Calculated properties

Y3Sc3InN7 (space group R3m, rhombohedral) by DFT (PBE) → CBM effective mass 0.33 m_e
GaAl3N4 (space group Cm, monoclinic), biaxial ε∥ = -0.5%, (001) plane by r2SCAN meta-GGA → CBM effective mass 0.29 m_e
CsAuBr2Cl (space group Cm, monoclinic), biaxially strained by +2% in the (100) plane, cell otherwise fixed by DFT (PBEsol) (remark: doubtful) → CBM effective mass 0.20 m_e
KScTi2O6 (space group P4/mmm, tetragonal) by DFT (PBE) (remark: doubtful) → CBM effective mass 0.60 m_e